Calculations on Zn$_{3}$MgSe$_{3}$Te [Amm2, No. 38] (-3% biaxial strain in the (001) plane) with DFT-HSE06 yield a calculated band gap of 2.09 eV.
Calculations on Al$_{2}$Ag$_{3}$Au$_{3}$ [P$\bar{6}$2m, No. 189] with DFT-HSE06 yield a density of states within about 0.2 eV of the Fermi level of 0.217 states/eV per atom.
Calculations on L12 Mn$_{3}$Ge [Pm$\bar{3}$m, No. 221] (-2.4% uniaxial strain along [001]) with DFT-r2SCAN yield a net moment of 2.33 μB per atom. In experiments on unstrained Mn3Ge (D0_22, I4/mmm), the saturation moment per atom is 0.23 μB (298 K, composition Mn3.4Ge).
With DFT-HSE06, we obtain for Ti2N2Se [P-3m1] a density of states within about 0.2 eV of the Fermi level of 0.059 states/eV per atom.
With r2SCAN+SOC, we obtain for AlMo$_{4}$GeC$_{2}$ [P$\bar{6}$m2, No. 187] a volume of 13.3 Å³ per atom.
Calculations on SnPdAu$_{2}$ [R3m, No. 160] (on the lattice of Au2CuSn) with DFT-PBEsol yield a density of states within about 0.2 eV of the Fermi level of 0.392 states/eV per atom, a mean Fermi velocity of 8.444 10⁵ m/s, a Drude plasma energy (mean over directions) of 6.971 eV, a Drude plasma energy (in the basal plane) of 6.856 eV, a Drude plasma energy (along c) of 7.194 eV and a resistivity times mean free path, ρλ (mean over directions) of 9.712 10⁻¹⁶ Ω m².
Calculations on CuAgCl$_{6}$ [R$\bar{3}$, No. 148] with SevenNet-l3i5 (machine-learned potential) (remark: doubtful: it relaxed to a cell whose proportions differ from the given one's by over 8%) yield a lowest optical phonon at the zone centre (negative if imaginary) of -76.56 cm⁻¹.
Calculations on PbCoNb [F$\bar{4}$3m, No. 216] with DFT-PBEsol yield a volume of 17.8 Å³ per atom.
Calculations on Al$_{7}$P$_{2}$AsSb$_{4}$ [R3m, No. 160] with DFT-r2SCAN (remark: without LO-TO splitting) yield a top optical phonon of 439 cm⁻¹.
With DFT-HSE06, we obtain for Fr$_{6}$H$_{2}$BrCl$_{3}$ [Cm, No. 8] (+3% biaxial strain in the (100) plane, other dimensions held) a calculated band gap of 3.44 eV.
Calculations on NiTaTi$_{2}$ [P4/mmm, No. 123] with PET-OMat-S (machine-learned potential) yield a volume of 15.6 Å³ per atom.
Calculations on Cu$_{3}$MgB [Amm2, No. 38] with DFT-HSE06 (remark: without LO-TO splitting) yield a top optical phonon of 516 cm⁻¹.